According to ωB97M-V//ωB97X-D3(BJ), gaseous Ta(OEt)5 (name: pentaethoxotantalum) (remark: not checked against measurements; the ion is at best metastable) has an electron affinity (adiabatic) of -0.07 eV and a VDE of the anion of 0.76 eV. At the PBE0-D3(BJ)//ωB97X-D3(BJ) level, gaseous SeF (name: selenium monofluoride) (remark: this method's mean absolute error is over its lab check's limit) shows an electron affinity (adiabatic) of 2.17 eV. At the ωB97M-V//ωB97X-D3(BJ) level, gaseous TaF3(NHtBu) (name: (tert-butylamido)trifluorotantalum) (remark: not checked against measurements) shows an electron affinity (adiabatic) of 1.40 eV. At the r²SCAN-D4//ωB97X-D3(BJ) level, gaseous GaHMe2 (name: hydridodimethylgallium) (remark: not checked against measurements; the ion is at best metastable) shows an electron affinity (adiabatic) of 0.06 eV and a VDE of the anion of 0.76 eV. At the PBE0-D3(BJ)//ωB97X-D3(BJ) level, gaseous SnH(NH2)3 (name: triamidohydridotin) (remark: not checked against measurements; the ion is at best metastable) shows an electron affinity (adiabatic) of -0.05 eV and a VDE of the anion of 1.35 eV. According to B2GP-PLYP-D3(BJ)//ωB97X-D3(BJ), gaseous BH(NEt2) (name: (diethylamido)hydridoboron) (remark: not checked against measurements; the ion is at best metastable) has an electron affinity (adiabatic) of -0.19 eV and a VDE of the anion of 0.08 eV. According to PBE0-D3(BJ)//ωB97X-D3(BJ), gaseous CoI(CO)2 (name: dicarbonyliodocobalt) (remark: not checked against measurements) has an electron affinity (adiabatic) of 1.85 eV. According to r²SCAN-D4//ωB97X-D3(BJ), gaseous CH2FCN (name: fluoroacetonitrile) (remark: not checked against measurements) has an adiabatic EA (large bond elongation in the anion) of 0.40 eV and a VDE at the anion's greatly elongated equilibrium geometry of 2.88 eV. According to CCSD(T)//ωB97X-D3(BJ), gaseous Mo(allyl) (name: (allyl)molybdenum) (remark: not checked against measurements; a ground state's spin is unsure) has an electron affinity (adiabatic) of 0.71 eV and a VDE of the anion of 0.68 eV. According to r²SCAN-D4//ωB97X-D3(BJ), gaseous LuI (name: lutetium monoiodide) (remark: not checked against measurements; includes a large, rough spin-orbit shift; more diffuse functions might bind the anion more) has an electron affinity (adiabatic) of 0.70 eV. According to B2GP-PLYP-D3(BJ)//ωB97X-D3(BJ), gaseous ZnH(OMe) (name: hydrido(methoxo)zinc) (remark: not checked against measurements; the ion is at best metastable) has an electron affinity (adiabatic) of -0.14 eV and a VDE of the anion of 0.75 eV. According to CCSD(T)//ωB97X-D3(BJ), gaseous ZnMe(SiH3) (name: methyl(silyl)zinc) (remark: not checked against measurements; the ion is at best metastable) has an electron affinity (adiabatic) of -0.09 eV and a VDE of the anion of 0.57 eV. At the ωB97M-V//ωB97X-D3(BJ) level, gaseous TeHCl (name: chlorohydridotellurium) shows an electron affinity (adiabatic) of 1.71 eV. According to B2GP-PLYP-D3(BJ)//ωB97X-D3(BJ), gaseous SiMeCl2 (name: dichloro(methyl)silicon) has an electron affinity (adiabatic) of 2.12 eV. At the ωB97M-V//ωB97X-D3(BJ) level, gaseous CH3CCl(CH2)CH3 (remark: not checked against measurements) shows an EA (adiabatic, anion made up of loosely associated fragments) of 3.09 eV. According to ωB97M-V//ωB97X-D3(BJ), gaseous WO(OiPr)2 (name: diisopropoxooxotungsten) (remark: not checked against measurements) has an electron affinity (adiabatic) of 0.47 eV.